Calculated properties

Crystal  Space group  System  Method  ΔE_COOH* (r2SCAN) [eV]  ΔE_HCOO* (r2SCAN) [eV]  r2SCAN adsorption energy difference (COOH minus HCOO) [eV]
TiSeS  Imma  (110) surface, slab: large  r2SCAN meta-GGA  -1.06  -1.43  0.37
Cu₂FeS₃ (copper iron sulfide)  Imm2  (011) slab, slab: large  r2SCAN meta-GGA  -0.94  -1.16  0.22
CoTe₃ (cobalt telluride)  P2₁/c  (100) slab, slab: large  r2SCAN meta-GGA  0.10  0.07  0.04
BaAg2As2  I4/mmm  (103) surface  r2SCAN meta-GGA  -1.05  -1.89  0.84
beta-copper monoselenide(001) surface  -  -  r2SCAN meta-GGA  -0.46  -0.42  -0.04
MnFe₃AuN₄ (manganese iron gold nitride)  R3m  (0001) slab, slab: large  r2SCAN meta-GGA  -1.56  -0.72  -0.84
rhombohedral nickel(II) selenide(112̄0) surface  -  slab: large  r2SCAN meta-GGA  -0.71  -1.74  1.030
Co5GaSb2  P63mc  (0001) surface, slab: large  r2SCAN meta-GGA  -0.24  -0.40  0.16